Simulation summary

- luzonite Ga3AlAs4 (P-43m), P on Al's site, an ordered alloy: hybrid DFT (HSE06) dNN(P–As) at q = +2 2.37 angstrom, P dopant offset from the lattice site at q = +2 0.01 angstrom, dNN(P–As) at q = 0 2.34 angstrom, P dopant offset from the lattice site at q = 0 1.30 angstrom